| crystal | space group | system | functional | remark | result | expt. |
|---|---|---|---|---|---|---|
| Rb4CaBr6 | R-3c | (01-12) surface, ending in half a plane of Rb over Br, from the bulk band edges | r²SCAN+rVV10 | - | E_vac − E_CBM 0.32 eV | - |
| MgSixGe1−xP2 (x = 0.25) | I-42d | random substitutional alloy | r²SCAN | - | ΔE_f -0.43 eV atom⁻¹ | - |
| cubic Sc2O3 | Ia-3 | missing oxygen atom | HSE06 | - | (+2/+1) level relative to the valence band maximum 3.40 eV; (+2/+1) level's depth below the conduction band minimum 2.31 eV; (+1/0) level relative to the valence band maximum 4.20 eV; (+1/0) level's depth below the conduction band minimum 1.51 eV; (0/-1) level relative to the valence band maximum 5.46 eV; (0/-1) level's depth below the conduction band minimum 0.26 eV | - |
| HfO2 | Pca21 | W on Hf's site | r²SCAN | some electrons of W_Hf(-4) may be the host's own; some electrons of W_Hf(-6) may be the host's own; W_Hf(-6) may not be converged; the host may rearrange around W_Hf(-6) | (-4/-6) level relative to the valence band maximum 4.98 eV | - |
| orthorhombic AgNbO(SeO3)2 | Cmcm | (110)-oriented surface, top layer O, then a half-occupied layer of Ag, Se and 3 O | r²SCAN+rVV10 | - | computed electronic band gap of the surface 1.78 eV | - |
| V2O4.625Te0.375 | Pmmn | random substitutional alloy | HSE06 | The cell didn't keep the structure that is given, since its atoms moved up to 1.3 Å from their sites, so its values are those of a distorted form | computed E_gap 1.49 eV | - |
| orthorhombic Mg2CdSeS2 | Cmc21 | (110)-oriented surface, top layer MgS, then CdSe | r²SCAN+rVV10 | - | displacement of surface sulfur atoms away from the middle of the slab 0.08 Å; displacement of surface magnesium atoms away from the middle of the slab -0.41 Å | - |
| tetragonal AgInGeTe4 | I-4 | antisite silver on the indium sublattice | r²SCAN+rVV10 with HSE06 band edges | further charges may be stable | unpaired electron count at charge 0 0.00; unpaired electron count at charge -1 1; unpaired electron count at charge -2 0.00 | - |
| SrAu3Al2 | Pnma | (001) surface, ending in Sr (out of SrAu) over Au (out of SrAu) and 2 Al | r²SCAN | - | displacement of surface strontium atoms away from the middle of the slab -0.27 Å | - |
| orthorhombic InGaAlSb3 | Imm2 | silicon on the aluminum site | r²SCAN+rVV10 with HSE06 band edges | - | (+1/0) level relative to the valence band maximum 0.94 eV; (+1/0) level's depth below the conduction band minimum 0.01 eV | - |
| monoclinic Sr(XeF2)3(PF6)2 | C2/m | (001)-oriented surface, top layer F, then F (out of Xe2F), F2P, F, F, 2 F, 2 Xe (out of Xe2F), 2 F, Sr and 2 F, from the bulk band edges | HSE06 | - | ionization energy 11.63 eV | - |
| wakefieldite (YVO4) | - | zirconium on the yttrium site | r²SCAN with HSE06 band edges | further charges may be stable | luminescence band width at 300 K for capture of a hole by the defect with charge 0 0.69 eV | - |
| rhombohedral Bi8Te3 | R-3m | (10-11)-oriented surface, top layer a half-occupied layer of Te, then Bi, Bi, Te, Bi, Bi and Bi | r²SCAN+rVV10 | - | work function 4.29 eV | - |
| orthorhombic Al2GeO4F2 | Pnma | missing oxygen atom, multiplicity 4, Wyckoff letter c, fractional position 0.03, 0.25, 0.28 | HSE06 | further charges may be stable | (+2/0) level relative to the valence band maximum 2.52 eV; (+2/0) level's depth below the conduction band minimum 3.94 eV | - |
| tetragonal La2ZnAl | P4/mmm | (001)-oriented surface, top layer Zn, then La | r²SCAN | - | work function 4.06 eV | - |
| SnxGe1−xO2 (x = 0.238) | P42/mnm | random substitutional alloy | HSE06 | - | computed band gap with SOC 3.32 eV; computed bowing parameter b of the energy gap 1.15 eV | - |
| triclinic ordered Hf0.5Ti0.5O2 | P-1 | oxygen self-interstitial, in the growth limit that most favours this defect | r²SCAN with HSE06 band edges | - | defect formation energy at mid-gap 2.29 eV | - |
| rhombohedral La2ZnSnO6 | R-3 | (0001)-oriented surface, top layer a half-occupied layer of Zn, then LaO3 | r²SCAN | - | depth of empty surface states below the conduction band minimum 0.53 eV; azimuthally averaged tensile surface stress -0.8 N/m | - |
| CsCl-type CoSi | Pm-3m | (100) surface, ending in half a plane of Si over Co | r²SCAN | - | work function 4.69 eV | CoSi (P213): work function 4.87 eV (polycrystal) |
| trigonal Cs2Sn(NH2)6 | P-3 | missing nitrogen atom | r²SCAN+rVV10 with HSE06 band edges | - | (+1/0) level relative to the valence band maximum 3.10 eV; (+1/0) level's depth below the conduction band minimum 1.15 eV; (0/-1) level relative to the valence band maximum 3.34 eV; (0/-1) level's depth below the conduction band minimum 0.90 eV | - |
| monoclinic Cd3(AsO4)2 | P21/c | indium on the cadmium site, atomic position 4e: 0.05, 0.12, 0.16 | r²SCAN with HSE06 band edges | - | (+1/0) level's depth below the conduction band minimum 0.04 eV | - |
| monoclinic SrSc2F8 | C2/m | lanthanum on the strontium site | r²SCAN with HSE06 band edges | further charges may be stable | unpaired electron count at charge +1 0.00; unpaired electron count at charge 0 1 | - |
| hexagonal YMn6Ge6 | P6/mmm | neutral missing yttrium atom, Y-rich chemical potentials | r²SCAN | - | ΔE_f 3.51 eV | - |
| monoclinic KDy(CO3)2 | C2/c | (001)-oriented surface, top layer O, then O and O | r²SCAN | 4f levels left out | E − E_VBM of occupied surface states 0.17 eV; azimuthally averaged tensile surface stress 1.3 N/m | - |
| cubic Cs3Co(NO2)6 | Fm-3 | (111)-oriented surface, top layer a half-occupied layer of Cs, then 3 O, from the bulk band edges | r²SCAN+U | - | ionization energy 5.43 eV | - |
| cubic LaAlO3 | Pm-3m | (110)-oriented surface, top layer a half-occupied layer of O, then LaAlO, from the bulk band edges | HSE06 | - | ionization energy 7.38 eV | - |
| monoclinic SbF5 | C2/c | (510)-oriented surface, top layer F (out of 5 F), then 2 F (out of 5 F), 3 F (out of 5 F), 2 Sb, 4 F (out of 5 F) and 5 F, from the bulk band edges | HSE06 | - | ionization energy 12.22 eV | - |
| tetragonal Y5Ga3 | P4/ncc | (101)-oriented surface, top layer Y, then a half-occupied layer of Ga, Y and 2 Ga | r²SCAN | - | azimuthally averaged tensile surface stress 0.5 N/m | - |
| orthorhombic SrLu2O4 | Pnma | antisite lutetium on the strontium sublattice, in the growth limit that most favours this defect | r²SCAN with HSE06 band edges | further charges may be stable | energy of formation for net charge +1 with the electron chemical potential at the VBM -3.06 eV; energy of formation for net charge -1 with the electron chemical potential at the VBM 7.25 eV | - |
| tetragonal AgGaGeSe4 | I-4 | (001)-oriented surface, top layer Ge, then 2 Se, from the bulk band edges | HSE06 | - | E_vac − E_CBM 3.72 eV | - |
| InGaAsP | R3m | (11-20) surface, ending in InGaAsP over InGaAsP, from the bulk band edges | r²SCAN+rVV10 | - | E_vac − E_CBM 4.53 eV | - |
| LiZnPO4·H2O | Pna21 | (110) surface, ending in half a plane of Li2H4 over O, from the bulk band edges | r²SCAN | - | ionization energy 7.08 eV | - |